Computed values

Task: estimate the DFT-HSE06 result for the (110) surface of Sn3Te in P4/mmm (12.3 Å thick film) (remark: doubtful).
Answer: N(E) within ~0.2 eV of EF 0.395 states/eV per atom

Q: What does HSE12 give for Pb2Sn2SeTe3 in R-3m?
A: The calculated minimum direct energy gap is 0.544 eV.